Simulation summary

| Crystal | Space group | System | Functional | Remark | Result |
|---|---|---|---|---|---|
| GeSnO4 | #14 | - | PBE | - | bulk modulus 181 GPa |
| Ga2AlN3 | #156 | P at the N position (P_N) (site 3 of 6), on 1 of 18 sublattice sites | PBE | - | lattice constant a 3.229 Å; lattice constant c 15.73 Å; mean distance from the doped site to its 4 nearest neighbours 2.251 Å; change in volume per atom 4.017 % |
| ZrTa4C5 | #166 | - | PBE | - | density of states within about 0.4 eV of the Fermi level 0.292 states/eV per atom |
| MgZn5O6 | #156 | Al at the Zn position (Al_Zn) (site 2 of 5), on 1 of 15 sublattice sites | PBEsol | - | lattice constant a 3.239 Å; lattice constant c 15.58 Å; mean distance from the doped site to its 4 nearest neighbours 1.804 Å; change in volume per atom -0.006 % |
| Al2AsSb | #160 | (11-20)-oriented surface, slab thickness = 12.7 Å | PBEsol | - | ionization potential 4.99 eV |
| Ta2NbSi6 | #21 | (001)-oriented surface, slab thickness = 19.8 Å | rev-vdW-DF2 | - | theoretical band gap 0.00 eV |
| Hg2STe | #160 | (11-20)-oriented surface, slab thickness = 4.4 Å | AM05 | - | surface energy 0.17 J/m² |
| Hf2S3Te | #156 | neutral O at an interstitial site (O_i), 24-atom supercell, referenced to the pure elements | SevenNet-0 (machine-learned potential) | doubtful: it includes the strain energy of another functional's geometry | defect formation energy -1.91 eV |